crystal & space group & system & functional & remark & result \\
\hline
Ti2N & P42/mnm & interstitial I, most stable site, I next to 8 Ti and 3 N, host Ti/N displaced off the lattice sites, I taken from I2 gas & PBEsol on rescaled r²SCAN geometries & not checked against measurements; the lowest interstitial has a host atom off its site, which may take a high barrier to reach; in the undisturbed crystal it would dissolve less, bind to vacancies more strongly and perhaps move faster; the small cell strains the interstitial, raising its energy & heat of solution without zero-point correction 6.26 eV; zero-point-corrected dissolution energy (zero-point term from r²SCAN) 6.29 eV \\
ZrSi2 & Cmcm & Cl trapped at a vacancy of Zr, Cl next to 3 Zr and 7 Si, host Si displaced off the lattice sites, including the vacancy's formation, Cl taken from HCl with release of H2, removed Zr referred to the pure element & r²SCAN+rVV10 on rescaled r²SCAN geometries & not checked against measurements & heat of solution without zero-point correction 6.11 eV; zero-point-corrected dissolution energy (zero-point term from r²SCAN) 6.09 eV \\
NiSi$_{2}$ & Fm-3m & Au$_\text{Ni}$ center & PBEsol on r²SCAN geometries & not checked against measurements & heat of solution of gold (references: bulk Au and bulk Ni) 2.58 eV \\
excess Mo atom in non-crystalline ZrSiO$_{4}$ & - & charge +3, Fermi level at mid-gap, mean over cells' lowest sites & HSE06 on r²SCAN geometries & not checked against measurements; a learned potential made the glass & solution energy (atomic Mo reference) -4.52 eV \\
NbC & Fm-3m & Hf on Nb's site & RPBE on r²SCAN geometries & not checked against measurements; the ideal crystal is unstable in this method & heat of solution of hafnium (references: bulk Hf and bulk Nb) -0.78 eV \\
TaN & P-6m2 & Rh$_\text{N}$ center, rich limits set by the pure elements or spontaneous vacancies, ignoring other compounds & PBEsol on r²SCAN geometries & not checked against measurements & heat of solution of bulk rhodium at the Ta-rich limit 7.00 eV; heat of solution of bulk rhodium at the N-rich limit 9.67 eV \\
excess V atom in non-crystalline Si$_{3}$N$_{4}$ & - & charge 0, mean over cells' lowest sites & r²SCAN+rVV10 on r²SCAN geometries & not checked against measurements; a learned potential made the glass; the guest binds to a flaw of the glass in some cells & incorporation energy with respect to bulk V 0.31 eV; solution energy (atomic V reference) -4.60 eV \\
excess Na atom in non-crystalline W$_{50}$Si$_{20}$N$_{30}$ & - & relaxed from the largest voids, mean over sites & PBEsol on r²SCAN geometries & not checked against measurements; a learned potential made the glass; the glass settled further at some sites & incorporation energy with respect to bulk Na 0.54 eV \\
TiSi$_{2}$ & Cmcm & Hf$_\text{Si}$ center, the lowest of the inequivalent sites & PBEsol on r²SCAN geometries & not checked against measurements & heat of solution of hafnium (references: bulk Hf and bulk Si) 1.18 eV \\
MoSi$_{2}$ & I4/mmm & Sc$_\text{Mo}$ center, rich limits set by the pure elements or spontaneous vacancies, ignoring other compounds & r2SCAN & not checked against measurements; may not be converged with the cell's size & heat of solution of bulk scandium at the Mo-rich limit 1.92 eV; heat of solution of bulk scandium at the Si-rich limit 0.51 eV \\
interstitial Mo in organosilicate glass (SiCOH) with CH$_{2}$ making up a quarter of the inter-silicon bridges & - & charge 0, mean over cells' lowest sites & HSE06 on r²SCAN geometries & not checked against measurements; the glass is a bond-switching model & solution energy (atomic Mo reference) -0.71 eV \\
B-doped silica glass with B/Si = 4/15 (simulated as Si$_{30}$B$_{8}$O$_{72}$) & - & one NH3 molecule, at one cell's lowest site, centred 2.08 Å from the nearest atom of the undisturbed glass, closest contact N to B 1.64 Å & PBE0-D3(BJ) on r²SCAN+rVV10 geometries & not checked against measurements; the glass is a bond-switching model & gas insertion energy E$_{ins}$ (w.r.t. the free gas, negative for binding) -1.24 eV \\
Mo$_{3}$Si & Pm-3n & Cu$_\text{Si}$ center & PBEsol on r²SCAN geometries & not checked against measurements & heat of solution of copper (references: bulk Cu and bulk Si) 1.60 eV \\
excess W atom in non-crystalline LaAlO$_{3}$ & - & charge +5, Fermi level at mid-gap, mean over cells' lowest sites & r²SCAN+rVV10 on r²SCAN geometries & not checked against measurements; a learned potential made the glass & incorporation energy with respect to bulk W 1.54 eV; solution energy (atomic W reference) -6.82 eV \\
excess Co atom in non-crystalline GeS$_{2}$ & - & charge 0, mean over cells' lowest sites & PBEsol on r²SCAN geometries & not checked against measurements; a learned potential made the glass; the guest binds to a flaw of the glass in some cells; this method may prefer other sites & incorporation energy with respect to bulk Co -0.03 eV; solution energy (atomic Co reference) -5.85 eV \\
excess Co atom in non-crystalline ZrSiO$_{4}$ & - & charge 0, mean over cells' lowest sites & r²SCAN+rVV10 on r²SCAN geometries & not checked against measurements; a learned potential made the glass; charge or spin leaves the guest in some cells & incorporation energy with respect to bulk Co 1.97 eV; solution energy (atomic Co reference) -2.92 eV \\